Crystal  Case  Theory  Remark  Interaction energy at a separation of 0.2 Å [eV]  Interaction energy at a separation of 0.25 Å [eV]  Interaction energy at a separation of 0.3 Å [eV]  Interaction energy at a separation of 0.35 Å [eV]  Interaction energy at a separation of 0.4 Å [eV]  Interaction energy at a separation of 0.45 Å [eV]
Na–Br pair (neutral atoms, isolated)  zero of energy at infinitely separated atoms, lowest electronic state obtained  scalar-relativistic LDA  not checked against measurements  7388.5  4657.4  3052.0  2071.2  1454.1  1055.1